Calculated properties

With DFT-HSE06, we obtain for In4LaCd in P4/mmm, tetragonal (remark: without LO-TO splitting) a highest zone-center phonon frequency of 126 cm-1.

Calculations on AgPdZn2 in P4/mmm, tetragonal with PET-OMAD-S (machine-learned potential) (remark: doubtful: it relaxed to a cell whose proportions differ from the given one's by over 8%; without LO-TO splitting) yield a highest zone-center phonon frequency of 204 cm-1.